Compound  Case  Theory  Remark  Result
bare Mo(110) surface  reaction MoCl5 → MoCl4* + Cl* at a full inhibitor layer of aniline (bound by aniline → C6H6N* + ½ H2; 2.6 per nm²), less one molecule per cell,, in-plane cell area 1.54 nm²  rev-vdW-DF2//r²SCAN+rVV10  not checked against measurements  reaction energy to the adsorbed products, relative to the separated reactants -5.87 eV
reaction hfac* + O* → CF3C(O)CC(CF3)O* + OH* on Ir(111)  hfac: hexafluoroacetylacetonate  RPBE//rev-vdW-DF2  not checked against measurements  reaction energy E_rxn, non-interacting separate adsorbates -0.24 eV
amorphous Si3N4 with 4.3 NH2 and 4.3 NH per nm²  reaction N-H* + SiMe3(NMe2) → N-SiMe3* + HNMe2 (first ligand exchange), 1.16 nm² cell  rev-vdW-DF2//r²SCAN+rVV10  not checked against measurements; its edge-sharing tetrahedra may be unusually reactive; one patch of a glass that a learned potential made  E_rxn (separated products vs. separated reactants) -0.34 eV; reaction energy from separated reactants to adsorbed products, before desorption -0.78 eV; desorption energy of the volatile product 0.45 eV
OH-terminated amorphous HfO2 (6.7 OH nm⁻²)  reaction O-H* + Hf(NMe2)4 → O-Hf(NMe2)3* + HNMe2 (Hf(NMe2)4 = tetrakis(dimethylamido)hafnium) at a full inhibitor layer of CF3COOH (bound by CF3COOH + OH* → C2O2F3* + H2O; 4.2 per nm²), less one molecule per cell,, in-plane cell area 1.19 nm²  r²SCAN+rVV10  not checked against measurements; one patch of a glass that a learned potential made  reaction energy to the adsorbed products, relative to the separated reactants -1.18 eV; reaction energy including product desorption, relative to the separated reactants -0.86 eV
reaction Pt(MeCp)(CH3)2* → Pt(CH3)2* + (MeCp)* on Pt(111)  -  r²SCAN+rVV10//rev-vdW-DF2  this method puts whole depositions too far uphill  reaction energy E_rxn, non-interacting separate adsorbates -0.40 eV
the reaction cyclo[CH(SiCl)CHCHCHCH]* → (Cp)* + SiCl* on Si-terminated hexagonal MoSi2(10-11)  -  optB88-vdW//rev-vdW-DF2  not checked against measurements  reaction energy E_rxn, non-interacting separate adsorbates 0.42 eV
Si(CH3)2(CHCH2)* dissociation into Si(CH3)(CHCH2)* and CH3* on Cu(111)  -  rev-vdW-DF2  not checked against measurements  reaction energy E_rxn, non-interacting separate adsorbates 0.95 eV
decomposition of chemisorbed or physisorbed AlBrI to surface-bound AlBr and I on Al/Sc-terminated Al3Sc(111)  -  rev-vdW-DF2  this method puts whole depositions too far uphill  reaction energy E_rxn, non-interacting separate adsorbates -0.22 eV
bare Ru(0001) surface  reaction SiMe3Cl → C3H8ClSi* + H* (by C-H scission; SiMe3Cl = chlorotrimethylsilane), in-plane cell area 1.01 nm²  optB88-vdW//r²SCAN+rVV10  not checked against measurements  ΔE, separated reactants → adsorbed products, annealed surface -1.10 eV
OH-terminated amorphous SiO2 (4.1 OH nm⁻²)  reaction [C6H4N3]* + Ru(EtCp)2 → EtCp* + [C6H4N3]Ru(EtCp) (Ru(EtCp)2 = bis(ethylcyclopentadienyl)ruthenium) at a full inhibitor layer of benzotriazole (bound by benzotriazole + OH* → C6H4N3* + H2O; 2.1 per nm²), less one molecule per cell,, in-plane cell area 1.45 nm²  rev-vdW-DF2//r²SCAN+rVV10  not checked against measurements; one patch of a glass that a learned potential made; the reference layer relaxed to a lower form; the separated products may be too high; the slab has a lower form  reaction energy including product desorption, relative to the separated reactants 2.65 eV
bare TiN(100)  reaction W(CO)6 → W(CO)5* + CO* at a full inhibitor layer of butanethiol (bound by BuSH → C4H9S* + ½ H2; 5.6 per nm²), less one molecule per cell,, 1.78 nm² cell  optB88-vdW//r²SCAN+rVV10  not checked against measurements; other bonds change too; the reference layer relaxed to a lower form  reaction energy to the adsorbed products, relative to the separated reactants 1.00 eV
the reaction SiI3OC(CH3)(CHC(CH3)(O))* → SiI2OC(CH3)(CHC(CH3)(O))* + I* on Ru/Si-terminated CsCl-type RuSi(110)  -  optB88-vdW//rev-vdW-DF2  not checked against measurements; a lower, chelated state may have been missed  reaction energy E_rxn, non-interacting separate adsorbates -1.72 eV
F-terminated Si(100)-(2×1), one F per dimer atom  etch step (*Si)2(*SiF)GeF + F2(g) → (*Si)2GeF2 + *SiF2 (F2 breaking the Ge-Si dimer bond; Ge in place of the reacting Si atom), 1.18 nm² slab cell  rev-vdW-DF2//r²SCAN+rVV10  not checked against measurements  energy of the product relative to the separated reactants -7.18 eV
Al-to-Rh ligand transfer on Al/Rh-terminated RhAl(110) (Al(CH3CH(CH2)CH3)3Cl* + Rh(PF3)2* → Al(CH3CH(CH2)CH3)2Cl* + Rh(CH3CH(CH2)CH3)(PF3)2*)  -  rev-vdW-DF2  this method puts whole depositions too far uphill; an adsorbate has partly split  reaction energy E_rxn, non-interacting separate adsorbates -0.56 eV
splitting of chemisorbed CH3NCH2 into adsorbed CH3NCH and a hydrogen adatom on Al-terminated θ-CuAl2(001)  -  rev-vdW-DF2  not checked against measurements  reaction energy E_rxn, non-interacting separate adsorbates 0.74 eV
fragmentation of adsorbed SiBr2CH3 into CH3 and SiBr2 adspecies on Si-terminated TiSi2(111), Strukturbericht C54  -  rev-vdW-DF2  not checked against measurements  reaction energy E_rxn, non-interacting separate adsorbates 0.32 eV
Ge(100)-(2×1), with one H on each dimer atom  reaction Ge-H* + PH3 → Ge-PH2* + H2, 1.28 nm² cell  optB88-vdW//r²SCAN+rVV10  not checked against measurements  reaction energy to the adsorbed products, relative to the separated reactants -0.45 eV; reaction energy including product desorption, relative to the separated reactants -0.41 eV; ΔE_des (gaseous product) 0.04 eV
Si0.5Ge0.5(100)-(2×1), with one H on each dimer atom  reaction Si-H* + HfCl4 → Si-Cl* + HfHCl3, 1.22 nm² cell  optB88-vdW//r²SCAN+rVV10  not checked against measurements; one random arrangement of the alloy  reaction energy to the adsorbed products, relative to the separated reactants 0.42 eV; reaction energy including product desorption, relative to the separated reactants 1.09 eV; ΔE_des (gaseous product) 0.67 eV
the reaction SiN(CH3)2* → N(CH3)2* + Si* on Ni/Si-terminated NiSi(111)  -  r²SCAN+rVV10//rev-vdW-DF2  not checked against measurements  reaction energy E_rxn, non-interacting separate adsorbates -0.28 eV
reaction cyclo[CH2CH2CH2CHCHCH]* → chd* + H* on Al-terminated Al3Ti(110)  chd: 1,3-cyclohexadiene  RPBE//rev-vdW-DF2  not checked against measurements  reaction energy E_rxn, non-interacting separate adsorbates 0.84 eV
the reaction CpH* → (Cp)* + H* on Si-terminated PtSi(011) (axes b < a < c)  -  r²SCAN+rVV10//rev-vdW-DF2  not checked against measurements  reaction energy E_rxn, non-interacting separate adsorbates 0.27 eV
RhCl(PF3)* dissociation into RhCl* and PF3* on Rh(111)  -  rev-vdW-DF2  this method puts whole depositions too far uphill  reaction energy E_rxn, non-interacting separate adsorbates 0.23 eV
surface reaction MoO(NH)(OH)Cl(ads) → MoO(NH)Cl(ads) + OH(ads) on Mo/N-terminated β-Mo2N(001)  -  rev-vdW-DF2  this method puts whole depositions too far uphill  reaction energy E_rxn, non-interacting separate adsorbates 0.88 eV
dissociation step *AlH(CH3)2F → *AlH(CH3)F + *CH3 on the (110) facet of IrAl terminated by both Al and Ir  -  optB88-vdW//rev-vdW-DF2  this method puts whole depositions too far uphill; a bond is so stretched that an adsorbate may be little more than its pieces  reaction energy E_rxn, non-interacting separate adsorbates -0.36 eV